{"compound": "Zr2MoCu", "space_group": "P4/mmm", "system": "(110) surface, 4.7 Å film", "method": "PBEsol", "calculated band gap [eV]": 0.00}
{"compound": "ScInCrF6", "space_group": "C2", "system": "(100)-oriented surface, 5.8 Å film", "method": "HSE06", "calculated band gap [eV]": 4.38}